Computed values

## an O vacancy with added 2 H near the interface of orthorhombic HfO2(100) on amorphous SiO2, 0.3 Å into the orthorhombic HfO2 from interface 1
HSE results
remark: one site in one model; a metastable level; this method missed its lab check
position of the +2/+1 level above the valence-band top of orthorhombic HfO2: 4.87 eV
position of the +1/0 level above the valence-band top of orthorhombic HfO2: 2.83 eV